Calculated properties

An F atom (in F2S, which has no bond to the surface; bonded to S; one of 2 alike) of reacted SF4 (split into F2S (with no bond to the surface) and 2 × F (on Si)) on (OH + H)/Si(100)-(2×1) (one pair per dimer, all OH on one side of the row) (adsorbate coverage of 0.85 per nm²) was studied in HSE06 ΔSCF on r²SCAN+rVV10 geometries (remark: not checked against measurements; the surface is metastable, as it has a lower form; other products may be lower; less sure, as electrons probably drifted into a level that the hole pulls down; a charge-transfer final state, so the main line may lie higher), where its core-level F 1s binding-energy shift (relative to F bonded to S in gaseous SF4, a mean over 4 such atoms) equals -2.29 eV.
Hf(NEtMe)4 adsorbed on hydroxylated monoclinic HfO2(-111), with 2.3 terminal OH, 2.3 bridging OH and 2.3 H2O per nm² (molecularly adsorbed at 0.76 per nm²) was studied in rev-vdW-DF2//r²SCAN+rVV10 (remark: not checked against measurements; at best metastable, as a reacted form is lower in r2SCAN+rVV10; a bond of the surface opens), where its adsorption energy (negative if bound) equals -0.88 eV.
Within LC-ωPBE-D3(BJ)/SMD//B3LYP-D4, the HF2⁻-induced splitting of the Hf–O bond in a water-solvated hafnium silicate cluster (HfF3-OSi(OH)3) (microsolvated by 3 extra waters, 1 mol/L etchant, metal binds the entering ligand first) (remark: this method missed its lab check; in ωB97M-V/SMD it lies below a neighboring minimum, so is no barrier from that side; includes the metal's uptake of water; the metal may hold too few waters; forms with a further bridge, which can be much lower, were left out) is found to have a Gibbs energy of the third transition state relative to the separated reactants (H transfer, 25 °C) of -133.1 kJ/mol.
an O vacancy near the interface of orthorhombic Hf0.5Zr0.5O2(100) on amorphous Al2O3 (0.7 Å into the amorphous Al2O3 from interface 1, at a site bonded to 2 Al + 1 Hf) was studied in hybrid DFT (HSE06) (remark: one site in one model), where its net spin moment (charge state 0) equals 0.00 μB and its shortest distance across the vacancy, Al-Hf (charge state 0) equals 2.79 Å.